crystal, theory, remark, adsorption energy from the free atom (negative if bound) [eV]
isolated Cr adatom on clean m-ZrO2(-111), PBEsol, the same calculation in r2SCAN+rVV10 missed its lab check on metal adatoms, -1.772
lone In adatom on bare anatase TiO2(101), rev-vdW-DF2, the same calculation in r2SCAN+rVV10 missed its lab check on metal adatoms, -2.471
Pb_1 on Mo(110), PBEsol, the same calculation in r2SCAN+rVV10 missed its lab check on metal adatoms, -4.321
Zr adatom on bare ZrN(100), rev-vdW-DF2, the same calculation in r2SCAN+rVV10 missed its lab check on metal adatoms; the program warned about an electronic state, -4.236
lone Au adatom on biaxially stretched single-layer MoS2 (3% tensile strain), PBEsol, the same calculation in r2SCAN+rVV10 missed its lab check on metal adatoms, -1.058
single Fe atom adsorbed on TiN(111) with a monolayer of NH in the positions the next N layer would occupy, r2SCAN+rVV10, this method missed its lab check on metal adatoms; an idealized termination, -2.871
Ag adatom on bare GaAs(110), r2SCAN+rVV10, this method missed its lab check on metal adatoms, -1.871
"a single Ru adatom on Si(100)-(2×1), with one H on each dimer atom", PBEsol, "the same calculation in r2SCAN+rVV10 missed its lab check on metal adatoms; the adatom is metastable, as it's lower once it enters or rearranges the surface; it lies within the top layers, so is no ordinary adatom; functionals disagree on its spin", -5.867
isolated Au adatom on Ag(111) under 1.5% biaxial tensile strain, PBEsol, the same calculation in r2SCAN+rVV10 missed its lab check on metal adatoms, -3.008
Cl_1 on Pd(111), RPBE, not checked against measurements; the slab's magnetism may be an artefact, -2.750
isolated Pt adatom on a 1T-HfS2 monolayer, HSE06+D3(BJ)//r2SCAN+rVV10, the same calculation in r2SCAN+rVV10 missed its lab check on metal adatoms, -4.475
a single W adatom on Ta(110) with Cu in a quarter of its top layer, PBEsol, the same calculation in r2SCAN+rVV10 missed its lab check on metal adatoms; the added element's arrangement is assumed, -7.029
a single Co adatom on Cu(100) with Cr in a quarter of its top layer, r2SCAN+rVV10, this method missed its lab check on metal adatoms; the added element's arrangement is assumed, -3.487
isolated Co adatom on Au(111) under 1.5% biaxial tensile strain, RPBE, the same calculation in r2SCAN+rVV10 missed its lab check on metal adatoms, -2.430
lone Co adatom on biaxially stretched single-layer WSe2 (3% tensile strain), r2SCAN+rVV10, "this method missed its lab check on metal adatoms; the adatom is metastable, as it's lower once it enters or rearranges the surface", -1.877
single Ta adatom on Rh(111) with both in-plane lattice constants reduced by 1.5%, r2SCAN+rVV10, this method missed its lab check on metal adatoms; the slab's magnetism may be an artefact, -7.955
single Pt adatom on graphene under 1.5% of biaxial tension, rev-vdW-DF2, the same calculation in r2SCAN+rVV10 missed its lab check on metal adatoms, -1.962
isolated Al adatom on Al(111) with 0.25 ML of Cu substituted into the surface layer, PBEsol, the same calculation in r2SCAN+rVV10 missed its lab check on metal adatoms; the added element's arrangement is assumed, -3.565
isolated Ir adatom on a 1T-ZrS2 monolayer, r2SCAN+rVV10, this method missed its lab check on metal adatoms, -5.263
a single P adatom on monolayer 1T-PtSe2, PBEsol, "not checked against measurements; the adatom is metastable, as it's lower once it enters or rearranges the surface", -2.330
Sn adatom on bare GaN(10-10), r2SCAN+rVV10, this method missed its lab check on metal adatoms, -2.839
N_1 on W(100), PBEsol, not checked against measurements, -7.929
single Sn adatom on a bare wurtzite ZnO (10-10) slab, PBEsol, "the same calculation in r2SCAN+rVV10 missed its lab check on metal adatoms; the adatom is metastable, as it's lower once it enters or rearranges the surface", -2.672
single Sb adatom on a MoTe2 monolayer, rev-vdW-DF2, not checked against measurements, -0.574